Computed values

formula; space group; method; remark; result
CrSO4; Cmcm, no. 63; r²SCAN + SOC; -; "orbital moment μL of Cr for spins parallel to the a axis -0.031 μB; orbital moment μL of Cr for spins parallel to the c axis -0.028 μB"
K4ZnO3; P-1, no. 2; DFT (r2SCAN); -; "number of electrons in occupied 3p states per K atom 6.0; potassium 3p band centre (filled states only, valence band top at zero) -13.23 eV; number of electrons in occupied 3d states per Zn atom 9.9; zinc 3d band centre (filled states only, valence band top at zero) -5.07 eV; number of electrons in occupied 2p states per O atom 5.3; oxygen 2p band centre (filled states only, valence band top at zero) -1.06 eV"
C10H16O10Zn; P-1; r²SCAN+rVV10; -; "pressure derivative of the band gap -56.7 meV/GPa; calculated dE_g/d ln V 1.05 eV; calculated derivative of the smallest direct gap with respect to ln V 1.95 eV; modulus of hydrostatic compression 18.5 GPa"
Ba3ZnRu2O9; P63/mmc; r²SCAN shifted to the HSE06 gap; -; "ordinary refractive index at 589 nm 2.44; index of refraction along c at a wavelength of 589 nm 2.71"
Ba2GaNbO6; R-3m, no. 166; DFT (r2SCAN); -; electron effective mass 2.10 m_e
AgZn8; I4/mmm, no. 139; DFT (r2SCAN); -; "number of electrons in occupied 4d states per Ag atom 9.9; occupied Ag 4d band centre relative to EF -5.74 eV; number of electrons in occupied 3d states per Zn atom 10; occupied Zn 3d band centre relative to EF -8.00 eV"
Ta6WRu5; Immm; DFT (r2SCAN); -; "bare conduction-electron plasma energy Ep 4.11 eV; smallest principal value of unscreened ħω_p 3.58 eV; first (lowest) plasmon energy 16.38 eV; solar absorptance of an opaque sample 41 %; light transmittance τv of a 10 nm layer 15 %; spectral width of the hyperbolic regime 0.00 eV"
Pb2CdO2Cl2; C2/m, no. 12; r²SCAN+rVV10; -; "valence-band density-of-states effective mass 1.5 m_e; 300 K effective density of valence-band states NV 4.8e+19 per cm³; E(VB) − E(VB−1) 0.68 eV"
K2PrErS4; P2/m, no. 10; r²SCAN+rVV10; -; ΔEf -2.16 eV per atom
La6SiP2S3; C2/m; r²SCAN+rVV10; -; "wavelength of the dip in reflectivity 610 nm; reflectance at the local minimum of the reflection spectrum 21 %"
YAu2Zn2; I4/mmm, no. 139; DFT (r2SCAN); -; maximum ρλ over the transport axes 12.3 ×10⁻¹⁶ Ω m²
ZrB; R-3m, no. 166; DFT (r2SCAN); -; "C11 389 GPa; C12 49.8 GPa; C13 65.9 GPa; C33 281 GPa; C44 45.3 GPa; C14 21.8 GPa"
ZrFe4Zn; F-43m, no. 216; DFT (r2SCAN); -; "L* 80; a* (CIELAB colour) -5; b* value 8; C*ab 9"
CaCu3Si2; C2/m, no. 12; DFT (r2SCAN); -; "wavelength of the dip in reflectivity 400 nm; reflectance at the local minimum of the reflection spectrum 39 %"
CsCaPmBr6; P-31c, no. 163; hybrid DFT (HSE06); 4f levels left out; calculated smallest direct band-gap energy Eg,dir 5.75 eV
C14H18MgO; C2/c, no. 15; r²SCAN+rVV10; -; "absolute value of the nuclear quadrupole coupling constant of oxygen 12.2 MHz; highest ν_NQR(O) 3.35 MHz"